r2SCAN+rVV10 predicts that the reaction C4H12NSi* + H2O → C4H13NOSi + H* at a full inhibitor layer of bis(dimethylamino)dimethylsilane (bound by SiMe2(NMe2)2 → SiC4H12N* + C2H6N*; 1.1 per nm²) on TiN (100), bare (in-plane cell area 1.78 nm²) (remark: this method missed its lab check on layers' densities and losses) has a reaction energy from the separated reactants to the separated products of 1.08 eV.
ωB97M-V/SMD//B3LYP-D4 with 12 explicit outer waters gives the reaction [SiF₃(OH)(H₂O)₂](aq) ⇌ [SiF₃(OH)₂]⁻(aq) + H₂O + H⁺(aq) (remark: this method missed its lab check; the method's mean absolute error on like measurements is 1.6 log units) an acid ionization constant (pK_a) at 25 °C of 0.6 and a ΔrG⦵(25 °C) of 3.5 kJ/mol.
r2SCAN+rVV10 gives single Sr adatom on a free-standing pristine 1T-TiS₂ monolayer (landing site, 48 atoms in the sheet supercell) a work function of the face carrying the atom of 3.92 eV.
r2SCAN gives substitutional P on the Si site adjacent to an interstitial H atom in Si₂N₂O (space group No. 36) (charge -2, C1 symmetry, local vibrational mode: the highest of 2, mainly a stretch of N-H) (remark: may depend on the cell's size and k-points) a mode kinetic energy fraction on the defect H of 0.91 and a squared amplitude of the normalised mass-weighted eigenvector on one N atom at a distance of 1.07 Å from the defect H of 0.08.
transition-state theory on CCSD(T)//PBE0-D3(BJ) gives the gas-phase reaction WBr5 + NH3 → WBr4(NH2) + HBr (remark: not checked against measurements; spin-orbit coupling is treated only roughly; the barrier from the reactants' complex may be much higher) a log10 k_eff (s⁻¹) per molecule at 100 Pa co-reactant pressure and 200 °C of -0.9, a log10 k_eff (s⁻¹) per molecule at 100 Pa co-reactant pressure and 300 °C of -0.3 and a log10 k_eff (s⁻¹) per molecule at 100 Pa co-reactant pressure and 400 °C of 0.1.
r2SCAN+rVV10 on rev-vdW-DF2 geometries predicts that an ordered monolayer of the carboxylic acid C13H23F3O2 (R-COOH → RCOO* + ½ H2, R = 12,12,12-trifluorododecyl) on (111) face of bare copper (3.04 × 10¹⁴ molecules/cm², 1 per cell) (remark: not checked against measurements) has an energy of reaction per attached molecule starting from the unfunctionalised substrate and the gas (negative if downhill) of -1.75 eV and a work function of the unfunctionalized surface of 4.94 eV.
RPBE-D3//r2SCAN+rVV10 predicts that Si(OEt)4 adsorbed on hydroxylated α-Al2O3(0001), with 15.3 bridging OH per nm² (adsorbed without dissociation, 0.73/nm²) (remark: not checked against measurements) has an E_slab+ads − E_slab − E_ads,free of -1.15 eV.
r2SCAN predicts that W (space group No. 229) (under uniaxial tension along [100], all other stress components relaxed) has an interatomic distance for the most elongated W–W neighbor pair under 12.5% tensile strain of 3.563 angstrom, an interatomic distance for the most elongated W–W neighbor pair under 15% tensile strain of 3.642 angstrom, an interatomic distance for the most elongated W–W neighbor pair under 17.5% tensile strain of 3.721 angstrom and an interatomic distance for the most elongated W–W neighbor pair under 20% tensile strain of 3.800 angstrom.
HSE06 on r2SCAN geometries gives an O atom (bonded to 3 In at 2.01 to 2.16 Å) in amorphous In-Ga oxide (In:Ga = 3:1) (defect-free, quenched sample 2) (remark: such values missed their lab check; a learned potential made the glass) a C_Q (e²qQ/h) of ¹⁷O of 4.02 MHz.
r2SCAN-D4//ωB97X-D3(BJ) predicts that the gas-phase silylation Ru(CH3)Cp(CO)2 + SiH4 → Ru(SiH3)Cp(CO)2 + CH4 (remark: not checked against measurements; part of the path wasn't followed, so the barrier may be higher) has a ΔH‡(298 K) relative to separated reactants on the singlet surface of 131.2 kJ/mol.
transition-state theory on r2SCAN+rVV10 (no better than guessing on published processes) gives the initial uptake of bis(ethylcyclopentadienyl)ruthenium after the inhibitor aniline (100 Pa; a full layer wherever it stays) on uncovered Co(0001) compared with a SiOCH surrogate, methylated amorphous SiO₂ carrying 2.8 Si-bound CH₃ and 1.4 OH per nm² (under 10 Pa of precursor) (remark: this method missed its lab check on sticking probabilities; first steps on ideal surfaces, not a film's selectivity; one patch of a glass that a learned potential made; the slab may have a lower form; this approach missed its lab check on selectivity; uptake on Co(0001) may be too high; uptake on SiOCH is rough) a log10 of the ratio of the uptake rate on Co(0001) to that on SiOCH at 250 °C of 9.5 and a log10 of the ratio of the uptake rate on Co(0001) to that on SiOCH at 350 °C of 7.2.
RPBE//rev-vdW-DF2 gives SiCl₃N(CH₃)₂ adsorbate on IrSi(011) with Si termination, indexed with axes b < a < c (remark: the same calculation in rev-vdW-DF2 missed its lab check) a chemisorption or physisorption energy (negative if bound) of 0.32 eV and a formation energy w.r.t. CH₄(g), NH₃(g), SiH₄(g), HCl(g) and H₂(g) of 0.13 eV.
HSE06 ΔSCF on r2SCAN+rVV10 geometries predicts that a C atom (in CH3; bonded to 3 H, and to Si of the surface) of reacted AlMe3 (split into C2H6Al (on O) and CH3 (on Si)) on dehydrated amorphous SiO₂ with strained, exposed Si sites and 1.4 free OH/nm² (surface concentration Γ = 0.69 nm⁻²) (remark: not checked against measurements; one small patch, and a learned potential made the glass; the surface is metastable, as it has a lower form; other products may be lower) has a C 1s core-level shift with respect to C bound to 3 H and Al in gaseous TMA of 1.01 eV.
rev-vdW-DF2 gives orthorhombic Ta₃N₅ a minimum N-N distance of 2.646 angstrom, a shortest N-Ta interatomic distance of 1.954 angstrom and a minimum Ta-Ta distance of 3.006 angstrom.
r2SCAN ΔSCF on r2SCAN+rVV10 geometries predicts that a C atom (in C5MoO5; bonded to O and Mo; one of 2 alike) of the adsorbed product of the step Mo(CO)6 → Mo(CO)5* + CO* on clean (110) surface of molybdenum (surface concentration Γ = 0.89 nm⁻²) (remark: not checked against measurements; the product may have lower forms) has a chemical shift ΔEb of the C 1s photoelectron line after adding the work function of the surface without adsorbates, taking C attached to O and Mo in gas-phase Mo hexacarbonyl as zero of -2.99 eV, an initial-state part of the C 1s shift (relative to C bonded to O and Mo in gaseous hexacarbonylmolybdenum, after adding the adsorbate-free surface's work function) of -0.29 eV and a final-state (screening) part of the C 1s shift (relative to C bonded to O and Mo in gaseous hexacarbonylmolybdenum, after adding the adsorbate-free surface's work function) of -2.70 eV.
PBE0-D3(BJ) on r2SCAN+rVV10 geometries gives one H2O molecule in Si₃₀C₁₀O₅₅H₃₀ model of organosilicate glass (SiCOH) with a methyl-to-silicon ratio of 1:3 (at one supercell's bottleneck, with a closest H–O contact of 1.91 Å and its centre 1.86 Å from the nearest atom of the empty host) (remark: not checked against measurements; the glass is a bond-switching model) an energy barrier for permeation from the gas phase to the highest saddle point on the most favourable path through the glass of -0.14 eV and an overall diffusion barrier along the optimal minimum-energy path (MEP) through the glass, referenced to the lowest-energy site of 0.36 eV.